First-principles data

formula  space group  system  theory  remark  result
C$_{6}$H$_{3}$F$_{3}$  C2/c  at 4.5 GPa  HSE12  doubtful  directional harmonic mean hole mass ⟨1/m$_{h}$*⟩⁻¹ 2.968 mₑ
H$_{2}$Ca$_{2}$O$_{3}$  P$\bar{3}$m1  -  r2SCAN+rVV10  doubtful  directional harmonic mean hole mass ⟨1/m$_{h}$*⟩⁻¹ 1.465 mₑ
Rb$_{3}$PoF  Pm$\bar{3}$m  -  DFT (PBEsol)  -  directional harmonic mean hole mass ⟨1/m$_{h}$*⟩⁻¹ 0.482 mₑ; shear modulus (VRH average) 12.26 GPa; isotropic Young's modulus in the Voigt–Reuss–Hill (VRH) scheme 30.27 GPa; c$_{11}$ 37.50 GPa; c$_{12}$ 9.70 GPa
W2MoS4Te2  Cm  -1% uniaxial strain along [010]  r2SCAN+D3(BJ)  -  directional harmonic mean hole mass ⟨1/m$_{h}$*⟩⁻¹ 0.864 mₑ; strain-induced change in total energy 1.300 meV per atom; σ$_{uniaxial}$ (tensile > 0) -1.991 GPa
Pb$_{3}$Sn$_{2}$SeTe$_{4}$  Cm  -  DFT (r2SCAN)  -  directional harmonic mean hole mass ⟨1/m$_{h}$*⟩⁻¹ 0.110 mₑ
PbZn$_{4}$Se$_{5}$  I$\bar{4}$m2  -  MS2  -  directional harmonic mean hole mass ⟨1/m$_{h}$*⟩⁻¹ 0.299 mₑ
C$_{2}$I$_{4}$O$_{2}$Pt$_{2}$  C2/c  at 1 GPa  r2SCAN+D3(BJ)  doubtful  directional harmonic mean hole mass ⟨1/m$_{h}$*⟩⁻¹ 1.875 mₑ
K$_{4}$ZnAsP  R3m  -  DFT (LDA)  doubtful  directional harmonic mean hole mass ⟨1/m$_{h}$*⟩⁻¹ 2.212 mₑ